When GaInAg₂O₄ (P2/c, monoclinic) (2 + 2 superlattice) is calculated with HSE06, the mean interatomic distance between indium and its 6 nearest neighbouring atoms is 2.168 Å and the mean interatomic distance between gallium and its 6 nearest neighbouring atoms is 2.019 Å.